Simulation summary

At the r2SCAN + spin-orbit coupling level, electron transport in sodium fluorotitanate (Na2TiF6) (P321, #150) (remark: The electrons are so heavy that they may hop rather than move in bands, which the calculation assumes) shows a Seebeck coefficient at 900 K (doping 1e+18 per cm³) of -887 μV/K, a Seebeck coefficient at 900 K (doping 1e+19 per cm³) of -688 μV/K, a Seebeck coefficient at 900 K (doping 1e+20 per cm³) of -490 μV/K and a Seebeck coefficient at 900 K (doping 1e+21 per cm³) of -291 μV/K.

At the HSE06 + spin-orbit coupling level, electron transport in NaGaGe2O6 pyroxene shows a Seebeck coefficient at 900 K (doping 1e+18 per cm³) of -499 μV/K, a Seebeck coefficient at 900 K (doping 1e+19 per cm³) of -304 μV/K and a Seebeck coefficient at 900 K (doping 1e+20 per cm³) of -129 μV/K.

At the r2SCAN + spin-orbit coupling level, electron transport in BaSb3 (C2/m, #12) (remark: The undoped crystal's own electrons and holes change the coefficient by 10 μV/K or more up to 10²⁰ per cm³ at 300 K, up to 10²¹ at 600 K and up to 10²¹ at 900 K, and the second set's often at heavier doping and lower temperature too. Those values, of which some even have their sign reversed, hang on the overlap, and on giving electrons and holes the same relaxation time. r2SCAN can close a real gap. HSE06 gives these bands no gap) shows a Seebeck coefficient at 900 K (doping 1e+18 per cm³) of -12 μV/K, a Seebeck coefficient at 900 K (doping 1e+19 per cm³) of -12 μV/K, a Seebeck coefficient at 900 K (doping 1e+20 per cm³) of -17 μV/K and a Seebeck coefficient at 900 K (doping 1e+21 per cm³) of -55 μV/K.

According to r2SCAN + spin-orbit coupling, holes in lithium nitride hydride (Li4NH) (I4_1/a, #88) has a Seebeck coefficient at 900 K (doping 1e+18 per cm³) of 856 μV/K, a Seebeck coefficient at 900 K (doping 1e+19 per cm³) of 658 μV/K, a Seebeck coefficient at 900 K (doping 1e+20 per cm³) of 460 μV/K and a Seebeck coefficient at 900 K (doping 1e+21 per cm³) of 262 μV/K.

According to r2SCAN + spin-orbit coupling, holes in Rb2KInF6 (P21/c) (remark: The holes are so heavy that they may hop rather than move in bands, which the calculation assumes) has a Seebeck coefficient at 900 K (doping 1e+18 per cm³) of 899 μV/K, a Seebeck coefficient at 900 K (doping 1e+19 per cm³) of 700 μV/K, a Seebeck coefficient at 900 K (doping 1e+20 per cm³) of 502 μV/K and a Seebeck coefficient at 900 K (doping 1e+21 per cm³) of 302 μV/K.

According to HSE06 + spin-orbit coupling, holes in CaLa2S2F4 (I4/mmm, #139) has a Seebeck coefficient at 900 K (doping 1e+18 per cm³) of 703 μV/K, a Seebeck coefficient at 900 K (doping 1e+19 per cm³) of 505 μV/K, a Seebeck coefficient at 900 K (doping 1e+20 per cm³) of 314 μV/K and a Seebeck coefficient at 900 K (doping 1e+21 per cm³) of 163 μV/K.

According to HSE06 + spin-orbit coupling, electron transport in Ba2BiScO5 (Cmc2_1, #36) has a Seebeck coefficient at 900 K (doping 1e+18 per cm³) of -717 μV/K, a Seebeck coefficient at 900 K (doping 1e+19 per cm³) of -518 μV/K, a Seebeck coefficient at 900 K (doping 1e+20 per cm³) of -320 μV/K and a Seebeck coefficient at 900 K (doping 1e+21 per cm³) of -121 μV/K.

At the r2SCAN + spin-orbit coupling level, electron transport in Ba2MgBi2 (Cmc2_1, #36) (remark: The undoped crystal's own electrons and holes change the coefficient by 10 μV/K or more up to 10¹⁸ per cm³ at 600 K and up to 10¹⁹ at 900 K, and the second set's often at heavier doping and lower temperature too. Those values hang on the gap, and on giving electrons and holes the same relaxation time. r2SCAN usually makes a gap too narrow. HSE06 gives these bands a gap of 0.47 eV) shows a Seebeck coefficient at 900 K (doping 1e+18 per cm³) of -142 μV/K, a Seebeck coefficient at 900 K (doping 1e+19 per cm³) of -312 μV/K, a Seebeck coefficient at 900 K (doping 1e+20 per cm³) of -176 μV/K and a Seebeck coefficient at 900 K (doping 1e+21 per cm³) of -69 μV/K.